Calculated properties

At the RPBE level, a substitutional P impurity at the Se site in a sheet of ZrSe2 (dopant: P, 7.14%) shows a WF of 5.84 eV.

According to DFT-PBEsol, the SbSe3(100) surface (space group P4/mmm) (8.7 Å thick layer) has a calculated energy band gap of 0.00 eV.